First-principles data

When ScMnSi (space group Pnma) is calculated with r2SCAN, the twist of the spin spiral is 196 ° per nm, the period of the spin spiral is 18 Å and the angle from collinear of the spiral's nearest spins that turn is 76 °.

When TiTaO4 (space group I41md) is calculated with r2SCAN+U (remark: with a gain too small to trust), the twist of the spin spiral is 338 ° per nm, the period of the spin spiral is 11 Å and the angle from collinear of the spiral's nearest spins that turn is 78 °.

When beta-MnO2 (space group P42/mnm) is calculated with r2SCAN+U, the twist of the spin spiral is 239 ° per nm, the period of the spin spiral is 15 Å and the angle from collinear of the spiral's nearest spins that turn is 69 °.

We ran r2SCAN+rVV10 on Rb7Li5Cd3Mn2Fe2S14 (space group Cm) and found that its twist of the spin spiral is 378 ° per nm, its period of the spin spiral is 10 Å and its angle from collinear of the spiral's nearest spins that turn is 76 °.

When LiCuZnCrO4 (space group P2/m) is calculated with r2SCAN+U (remark: with a gain too small to trust), the twist of the spin spiral is 164 ° per nm, the period of the spin spiral is 22 Å and the angle from collinear of the spiral's nearest spins that turn is 48 °.